trigonal Pd₂CuAl₃ (space group P3̄m1, #164); PBEsol; lowest optical phonon at the zone centre (negative if imaginary): 90.42 cm⁻¹; resistivity from phonons at 300 K (in the basal plane): 6.835 μΩ cm; resistivity from phonons at 300 K (along c): 9.848 μΩ cm; electron-phonon coupling constant λ: 0.289; electrons' mean free path at 300 K: 17.87 nm
rhombohedral NaLiSn₂Br₆ (space group R3, #146); r2SCAN; lowest optical phonon at the zone centre (negative if imaginary): 36.01 cm⁻¹; mean electronic relative permittivity: 3.824; long-wavelength refractive index (mean over directions): 1.956; birefringence (extraordinary less ordinary index): -0.017
TiCu5 (space group Cmmm); r2SCAN; formation energy: 0.01 eV/atom
tetragonal Ru₂W₂CN (space group I4̄m2, #119); LDA; calculated band gap: 0.00 eV